Simulation summary

Crystal	Symmetry	Case	Theory	Remark	Ionization potential (IP) [eV]
monoclinic Sr2Sc2O5	C2/m, no. 12	(010) surface plane, film thickness 4.1 Å	BLYP	-	3.75
monoclinic SrTaF7	P21/m, no. 11	(010) surface plane, film thickness 10.8 Å	PBEsol	-	9.12
rhombohedral RbAlSbH	R3m, no. 160	(11-20) surface plane, film thickness 17.5 Å	sX-LDA	-	4.01
monoclinic Pb5Sn2Se7	C2/m, no. 12	(001) surface plane, film thickness 9.5 Å	HSE06	-	4.80
Sb2SeTe2	P2/m	sheet, 1 layer	HSE06+D3	-	5.36
tetragonal Ga3Al2As2Sb3	I-4m2, no. 119	(100) surface plane, film thickness 8.4 Å	HSE06	doubtful: the cells may differ in a second way, such as a distortion that only some of them made, so their differences needn't come from the stated change	5.11
Ti5Se4	I4/m	(001) surface, 3.4 Å film	PBEsol	-	3.90
cobaltite (cobalt sulfarsenide)	-	(010) surface plane, film thickness 5.5 Å	mTASK	-	4.95
triclinic KC2N5H4O6	P1, no. 1	2D sheet, number of layers: 2	rVV10	doubtful	5.26
orthorhombic BeHgS2	Pmn21, no. 31	(100) surface plane, film thickness 5.5 Å	r2SCAN	-	6.37
monoclinic HfSnSe4	P21/m, no. 11	2D sheet, number of layers: 2	HSEsol	-	6.39
monoclinic Ge3As2P	C2/m, no. 12	2D sheet, number of layers: 2	r²SCAN+D3(BJ)	-	5.17
monoclinic ordered InCl0.6I0.4	C2/m, no. 12	(100) surface plane, film thickness 19.0 Å	HSE03	-	5.40
cubic LaFeF6	Fm-3m, no. 225	(001) surface plane, film thickness 4.3 Å	HSE12	-	8.92
monoclinic ordered Mg0.5Cd0.5Se	Cm, no. 8	(010) surface plane, film thickness 8.5 Å	PBEsol	-	6.05
tetragonal GaMoO4F	P4/nmm, no. 129	(100) surface plane, film thickness 13.6 Å	SCAN+rVV10	-	8.44
trigonal AsSeCl	P3m1, no. 156	2D sheet, number of layers: 2	LDA	doubtful	4.71
Ca2SnTe3	P-3m1	(11-20) surface, 8.9 Å film	r2SCAN	-	4.52
Ba4CaTe5	-	(11-20) film, about 10 Å thick ({110} on the underlying cubic axes)	LDA	-	4.03
orthorhombic KCO2H	Cmcm, no. 63	(100) surface plane, film thickness 11.7 Å	r2SCAN	-	7.12
monoclinic Bi3PS3	P21/m, no. 11	(010) surface plane, film thickness 10.2 Å	r2SCAN	-	4.83
rhombohedral InGaSSe2	R3m, no. 160	2D sheet, thickness 1 layer	HSEsol	doubtful	5.23
USeO5	P21/m	sheet, 2 layers	rVV10	-	7.20
ZrS2 (zirconium disulfide)	-	Se_{S} in a sheet, Se doping level: 5.56%	LDA	-	6.47